Calculated properties

A Ga atom (neighbours O at 1.84, 1.84 and 1.87 Å; nearest metal Zn at 2.85 Å; 1.67 Å from the defect) with the most spin in its sphere at an O vacancy (charge +1; the missing O was bonded to 1 In, 1 Ga and 1 Zn; nearest metals Ga at 1.7 Å, Zn at 2.1 Å, In at 2.2 Å, Zn at 2.8 Å and Zn at 3.0 Å) in amorphous InGaZnO4 was studied in r2SCAN (remark: not checked against measurements; a learned potential made the glass; this method's Ga and In couplings were 30 to 70% too small in two measured radicals; the isotropic part lacks core polarization; this form is never the stable one in HSE06), where its ⁶⁹Ga isotropic hyperfine coupling constant equals 1624 MHz, its smallest-magnitude principal component of the ⁶⁹Ga HFC tensor equals 1557 MHz, its principal ⁶⁹Ga HFCC (middle in magnitude) equals 1559 MHz and its ⁶⁹Ga hyperfine tensor eigenvalue of greatest magnitude equals 1758 MHz.

Interstitial Fe (Fe$_{i}$) in beta-Si$_3$N$_4$ (μ$_{tot}$(q = 0) = 2 μB, μ$_{tot}$(q = -1) = 3 μB, q = -1 in a metastable atomic configuration) was studied in HISS (remark: the carrier changes its orbital on the way; from an extrapolated curve; such barriers missed their lab check, and real ones can be far lower), where its height of the crossing point above the initial-state minimum in the configuration coordinate diagram, electron capture at q = 0 equals 0.23 eV.

Within HSE06-D3(BJ)//r2SCAN+rVV10, the reaction O-H* + HfCl4 → O-HfCl3* + HCl (first ligand exchange) on OH-terminated amorphous HfO$_2$ (6.7 OH/nm²) (1.19 nm² simulation cell) (remark: not checked against measurements; one patch of a glass that a learned potential made) is found to have an E$_{ads}$ before reaction (negative = bound) of -3.03 eV, a reaction energy after desorption of the gaseous product, relative to the separated reactants of -1.68 eV, a ΔE$_{rxn}$ from the separated reactants to the adsorbed products, prior to desorption of -2.02 eV and an energy required to desorb the gaseous product of 0.35 eV.

gaseous Zr(SMe)4 was studied in PBE0-D3(BJ), where its minimum Zr-S distance from the central atom to a ligand equals 2.416 Å, its longest Zr-S bond length, centre to ligand equals 2.428 Å, its partial charge on the central Zr from IAO population analysis equals 0.99 e and its net Bader charge on the Zr center equals 2.10 e.